Simulation summary

1. Zr2N2Te [P-3m1]: HSE06 net spin moment 0.00 μB per atom